optB88-vdW//r2SCAN+rVV10 gives tetrakis(dimethylamido)hafnium adsorbed on a full inhibitor layer of benzaldehyde (bound by benzaldehyde → C7H5O* + ½ H2; 2.0 per nm²), less one molecule per cell, on clean (110) facet of W (1.48 nm² cell) (remark: not checked against measurements) an E_ads of the molecule (negative = bound) of -1.93 eV.
HSE06-D3(BJ)//r2SCAN+rVV10 predicts that tricarbonyl(1,3-cyclohexadiene)ruthenium adsorbed on a full inhibitor layer of trimethoxy(propyl)silane (bound by Si(nPr)(OMe)3 + H* → SiC5H13O2* + CH4O; 2.8 per nm²) on a-SiO2 with an OH site density of 4.1 sites/nm² (1.45 nm² cell) (remark: not checked against measurements; one patch of a glass that a learned potential made; the slab has a lower form) has an E_ads of the molecule (negative = bound) of -0.60 eV.